compound; theory; remark; result
R-3m RbSmSe2(10-14)/Pn-3m SiC2N4(110); r2SCAN+rVV10 with HSE06 band edges; 4f levels left out; "VBM of RbSmSe2 relative to SiC2N4 1.89 eV; CBM of RbSmSe2 relative to SiC2N4 -1.16 eV"
F-43m CdTe(100)/C2/m CuNbO3(110); r2SCAN+rVV10 with HSE06 band edges; -; "VBM of CdTe relative to CuNbO3 1.17 eV; CBM of CdTe relative to CuNbO3 0.217 eV"
P42/mnm FeF2(110)/P3221 SiO2(01-11); r2SCAN+rVV10 with HSE06 band edges; -; "VBM of FeF2 relative to SiO2 3.56 eV; CBM of FeF2 relative to SiO2 -0.592 eV"
F-43m GaP(111)B/C2/m BiS2(10-1); r2SCAN+rVV10 with HSE06 band edges; -; "VBM of GaP relative to BiS2 0.504 eV; CBM of GaP relative to BiS2 1.29 eV"
F-43m InSb(110)/P212121 GeF2(011); r2SCAN+rVV10 with HSE06 band edges; -; "VBM of InSb relative to GeF2 2.90 eV; CBM of InSb relative to GeF2 -2.15 eV"
I41/amd TiO2(101)/Cmcm Ta3N5(001), coincidence cell 2; r2SCAN+rVV10 with HSE06 band edges; -; "VBM of TiO2 relative to Ta3N5 -2.19 eV; CBM of TiO2 relative to Ta3N5 -0.834 eV"
Fm-3m RbBr(100)/Fm-3m MgS(100); r2SCAN+rVV10 with HSE06 band edges; -; "VBM of RbBr relative to MgS -1.30 eV; CBM of RbBr relative to MgS 0.224 eV"
Fm-3m LiI(110)/I-42d CuGaSe2(101); r2SCAN+rVV10 with HSE06 band edges; -; "VBM of LiI relative to CuGaSe2 -1.27 eV; CBM of LiI relative to CuGaSe2 2.33 eV"
Pnma BaI2(001)/P6322 BaAl2O4(10-10), coincidence cell 2; r2SCAN+rVV10 with HSE06 band edges; -; "VBM of BaI2 relative to BaAl2O4 1.72 eV; CBM of BaI2 relative to BaAl2O4 -0.0213 eV"
P6/mmm Li3N(10-10)/P-3m1 CaZn2P2(0001); r2SCAN+rVV10 with HSE06 band edges; -; "VBM of Li3N relative to CaZn2P2 0.0836 eV; CBM of Li3N relative to CaZn2P2 0.594 eV"
R-3m Cs2O(0001)/Fm-3m Mg2Sn(111); r2SCAN+rVV10 with HSE06 band edges; -; "VBM of Cs2O relative to Mg2Sn -0.322 eV; CBM of Cs2O relative to Mg2Sn 1.90 eV"
Cm AlGa3N4(010) [wurtzite (11-20)]/P-4m2 AlInP2(100) [zincblende (110)]; r2SCAN+rVV10 with HSE06 band edges; -; "VBM of AlGa3N4 relative to AlInP2 -1.46 eV; CBM of AlGa3N4 relative to AlInP2 0.0808 eV"
Pnnm CaCl2(010)/I-42d CuGaSe2(101); r2SCAN+rVV10 with HSE06 band edges; -; "VBM of CaCl2 relative to CuGaSe2 -2.82 eV; CBM of CaCl2 relative to CuGaSe2 2.86 eV"
P-3m1 CaCd2P2(0001)/R-3m Ca2AsI(0001); r2SCAN+rVV10 with HSE06 band edges; -; "VBM of CaCd2P2 relative to Ca2AsI 1.11 eV; CBM of CaCd2P2 relative to Ca2AsI 0.626 eV"
F-43m YPtSb(100)/Fm-3m LiH(100); r2SCAN+rVV10 with HSE06 band edges; -; "VBM of YPtSb relative to LiH 3.01 eV; CBM of YPtSb relative to LiH -0.307 eV"
R-3m KBiS2(10-11)/Fd-3m Si(110), coincidence cell 4; r2SCAN+rVV10 with HSE06 band edges; -; "VBM of KBiS2 relative to Si -0.876 eV; CBM of KBiS2 relative to Si -0.299 eV"